Crystal; Space group; Theory; Result
Rh6Ga5; Immm; r²SCAN; "Rh 4d partial density of states at the Fermi level per eV per Rh atom 0.39; Ga 4s partial density of states at the Fermi level per eV per Ga atom 0.019; Ga 4p partial density of states at the Fermi level per eV per Ga atom 0.12"
monoclinic InGeTe3; P2_1/m, monoclinic; r²SCAN+rVV10; "In 5s partial density of states at the Fermi level per eV per In atom 0.026; In 5p partial density of states at the Fermi level per eV per In atom 0.051; Ge 4s partial density of states at the Fermi level per eV per Ge atom 0.18; Ge 4p partial density of states at the Fermi level per eV per Ge atom 0.10; Te 5s partial density of states at the Fermi level per eV per Te atom 0.009; Te 5p partial density of states at the Fermi level per eV per Te atom 0.36"
cubic Pt3O4; Pm-3n, cubic; r²SCAN; "Pt 5d partial density of states at the Fermi level per eV per Pt atom 0.74; O 2p partial density of states at the Fermi level per eV per O atom 0.44"
rhombohedral Hf4CaN5; R-3m, rhombohedral; r²SCAN; "Ca 3d partial density of states at the Fermi level per eV per Ca atom 0.14; Hf 5d partial density of states at the Fermi level per eV per Hf atom 0.46; N 2p partial density of states at the Fermi level per eV per N atom 0.086"
rhombohedral Zr4O; R-3, rhombohedral; r²SCAN; "Zr 4d partial density of states at the Fermi level per eV per Zr atom 0.38; O 2p partial density of states at the Fermi level per eV per O atom 0.013"
orthorhombic Ag2TeO4; Pbam, orthorhombic; r²SCAN; "Ag 4d partial density of states at the Fermi level per eV per Ag atom 0.064; Te 5s partial density of states at the Fermi level per eV per Te atom 0.001; Te 5p partial density of states at the Fermi level per eV per Te atom 0.001; O 2p partial density of states at the Fermi level per eV per O atom 0.028"
tetragonal AuPdLaGe2; P4/nmm, tetragonal; r²SCAN; "La 5d partial density of states at the Fermi level per eV per La atom 0.47; La 4f partial density of states at the Fermi level per eV per La atom 0.098; Pd 4d partial density of states at the Fermi level per eV per Pd atom 0.21; Au 5d partial density of states at the Fermi level per eV per Au atom 0.10; Ge 4s partial density of states at the Fermi level per eV per Ge atom 0.058; Ge 4p partial density of states at the Fermi level per eV per Ge atom 0.34"
monoclinic Au3O4; P2_1/c, monoclinic; r²SCAN; "Au 5d partial density of states at the Fermi level per eV per Au atom 0.40; O 2p partial density of states at the Fermi level per eV per O atom 0.28"
cubic RhRuMnZr; F-43m, cubic; r²SCAN; "Zr 4d partial density of states at the Fermi level per eV per Zr atom 0.52; Mn 3d partial density of states at the Fermi level per eV per Mn atom 0.37; Ru 4d partial density of states at the Fermi level per eV per Ru atom 0.90; Rh 4d partial density of states at the Fermi level per eV per Rh atom 0.50"
tetragonal InAu5Ca; I-4m2, tetragonal; r²SCAN; "Ca 3d partial density of states at the Fermi level per eV per Ca atom 0.39; Au 5d partial density of states at the Fermi level per eV per Au atom 0.067; In 5s partial density of states at the Fermi level per eV per In atom 0.080; In 5p partial density of states at the Fermi level per eV per In atom 0.39"
orthorhombic MgScB4; Immm, orthorhombic; r²SCAN; "Sc 3d partial density of states at the Fermi level per eV per Sc atom 0.32; B 2p partial density of states at the Fermi level per eV per B atom 0.15"
monoclinic PtCuSe3; C2/m, monoclinic; r²SCAN; "Cu 3d partial density of states at the Fermi level per eV per Cu atom 0.45; Pt 5d partial density of states at the Fermi level per eV per Pt atom 0.30; Se 4p partial density of states at the Fermi level per eV per Se atom 0.64"
tetragonal MgSr3Ba12; P4/mmm, tetragonal; r²SCAN; "Ba 5d partial density of states at the Fermi level per eV per Ba atom 0.96; Sr 4d partial density of states at the Fermi level per eV per Sr atom 0.62"
cubic In7Np; Fm-3m, cubic; r²SCAN; "Np 6d partial density of states at the Fermi level per eV per Np atom 0.67; Np 5f partial density of states at the Fermi level per eV per Np atom 0.55; In 5s partial density of states at the Fermi level per eV per In atom 0.11; In 5p partial density of states at the Fermi level per eV per In atom 0.30"
rhombohedral Al2Co7Sc3; R-3m, rhombohedral; r²SCAN; "Sc 3d partial density of states at the Fermi level per eV per Sc atom 0.42; Co 3d partial density of states at the Fermi level per eV per Co atom 0.84; Al 3p partial density of states at the Fermi level per eV per Al atom 0.21"
tetragonal Pt4Pd4Te; I4/mmm, tetragonal; r²SCAN; "Pd 4d partial density of states at the Fermi level per eV per Pd atom 0.68; Pt 5d partial density of states at the Fermi level per eV per Pt atom 1.06; Te 5s partial density of states at the Fermi level per eV per Te atom 0.086; Te 5p partial density of states at the Fermi level per eV per Te atom 0.23"
Pd6Zn5As; Immm; r²SCAN; "Pd 4d partial density of states at the Fermi level per eV per Pd atom 0.22; Zn 3d partial density of states at the Fermi level per eV per Zn atom 0.006; As 4s partial density of states at the Fermi level per eV per As atom 0.11; As 4p partial density of states at the Fermi level per eV per As atom 0.40"
La2Ir4SnAs3; P-4m2; r²SCAN; "La 5d partial density of states at the Fermi level per eV per La atom 0.69; La 4f partial density of states at the Fermi level per eV per La atom 0.12; Ir 5d partial density of states at the Fermi level per eV per Ir atom 0.50; Sn 5s partial density of states at the Fermi level per eV per Sn atom 0.10; Sn 5p partial density of states at the Fermi level per eV per Sn atom 0.37; As 4s partial density of states at the Fermi level per eV per As atom 0.053"
rhombohedral USb; R-3m, rhombohedral; r²SCAN+rVV10; "U 6d partial density of states at the Fermi level per eV per U atom 0.25; U 5f partial density of states at the Fermi level per eV per U atom 0.29; Sb 5s partial density of states at the Fermi level per eV per Sb atom 0.001; Sb 5p partial density of states at the Fermi level per eV per Sb atom 0.039"
monoclinic Ga3V2Hf4C3; C2/c, monoclinic; r²SCAN; "Hf 5d partial density of states at the Fermi level per eV per Hf atom 0.43; V 3d partial density of states at the Fermi level per eV per V atom 1.02; Ga 4s partial density of states at the Fermi level per eV per Ga atom 0.014; Ga 4p partial density of states at the Fermi level per eV per Ga atom 0.13; C 2p partial density of states at the Fermi level per eV per C atom 0.041"
rock-salt ScAs; Fm-3m; r²SCAN; "Sc 3d partial density of states at the Fermi level per eV per Sc atom 0.13; As 4s partial density of states at the Fermi level per eV per As atom 0.00; As 4p partial density of states at the Fermi level per eV per As atom 0.074"
tetragonal AlAgPd6; P4/mmm, tetragonal; r²SCAN; "Pd 4d partial density of states at the Fermi level per eV per Pd atom 1.02; Ag 4d partial density of states at the Fermi level per eV per Ag atom 0.12; Al 3p partial density of states at the Fermi level per eV per Al atom 0.20"
monoclinic MgCa2Si2; C2/m, monoclinic; r²SCAN; "Ca 3d partial density of states at the Fermi level per eV per Ca atom 0.24; Si 3p partial density of states at the Fermi level per eV per Si atom 0.14"
hexagonal AuTa3C2; P6_3/mmc, hexagonal; r²SCAN; "Ta 5d partial density of states at the Fermi level per eV per Ta atom 0.42; Au 5d partial density of states at the Fermi level per eV per Au atom 0.15; C 2p partial density of states at the Fermi level per eV per C atom 0.083"